Simulation summary

C (R-3m) (initialized in form 2 of R-3m) was studied in GFN1-xTB (tight binding), where its ΔE relative to R-3m (form 1) equals 3.25 meV atom⁻¹.